ωB97M-V/C-PCM//B3LYP-D4 gives the aqueous Si(OSiH₃)(OH)₂-OSiH₃ + F⁻ reaction (Si–O cleavage, SiO₂ cluster model) (3 further explicit waters, etchant at 1 mol/L, associative path) (remark: this method missed its lab check; the change with temperature is unreliable) a log10 of the Eyring rate constant per bond (s⁻¹) at 80 °C and 1 M etchant of 2.7. DFT (r2SCAN) predicts that cadmium interstitial in hydrogenated SiCN glass, 39 at.% hydrogen (charge +2, Fermi level at mid-gap, mean over cells' lowest sites) (remark: not checked against measurements; the glass is a bond-switching model; the glass settled further in some cells) has an E_sol (ref. bulk Cd) of 3.56 eV and a solution energy relative to a free cadmium atom of 2.49 eV.